PET-OMat-S (machine-learned potential) run on Nb3Mo3CuAl (space group Pmm2) finished: energy of formation = 0.0 eV per atom
r2SCAN+D3(BJ) run on Ti3V3C5N (space group P4/mmm) finished: energy of formation = -0.9 eV per atom
rVV10 run on Ta6IrPd (space group I4/mmm) finished: energy of formation = -0.2 eV per atom
r2SCAN+D3(BJ)-ATM+SOC run on Y3GeS2 (space group P-3m1) finished: energy of formation = -2.0 eV per atom
r2SCAN+D3(BJ) run on TaNb3Se2 (space group P4mm) finished: energy of formation = -0.6 eV per atom
WC run on BaSr5SSe3Te2 (space group Cm) (remark: doubtful: it includes the strain energy of another functional's geometry) finished: energy of formation = -2.0 eV per atom
DFT (LDA) run on Sr3Lu2Ag2O5Se2 (space group I4/mmm) (remark: doubtful: it includes the strain energy of another functional's geometry) finished: energy of formation = -2.6 eV per atom
rVV10 run on WReTe4 (space group R3m) finished: energy of formation = 0.2 eV per atom